Calculated properties

Ba2MoO5 (I4mm)
functional: r2SCAN
electron band mass: 3.40 m0

Sn(SO4)2 (tin(IV) sulfate) (P2_1/c)
functional: r2SCAN
electron band mass: 0.66 m0

CsPb2IF4 (P4/mmm)
functional: r2SCAN
electron band mass: 0.37 m0

C8H5LiO4 (P2_1/c)
functional: r2SCAN+rVV10
electron band mass: 4.70 m0

CsBaMnO4 (Pnma)
functional: r2SCAN+U
electron band mass: 3.50 m0

C12H8CoN10 (C2/m)
functional: r2SCAN+rVV10
electron band mass: 8.80 m0

RbAg2IrCl6 (R-3)
functional: r2SCAN+rVV10
electron band mass: 6.30 m0

Na3Ce2AcS6 (C2/m)
functional: r2SCAN+rVV10
electron band mass: 3.40 m0

Ba7Nb3O15 (P1)
functional: r2SCAN
electron band mass: 9.90 m0

Li2CaCdCl6 (R3)
functional: r2SCAN
electron band mass: 0.73 m0

NbWO5 (C2/c)
functional: r2SCAN+U
electron band mass: 0.79 m0

Ra2OsO6 (Fm-3m)
functional: r2SCAN
electron band mass: 1.00 m0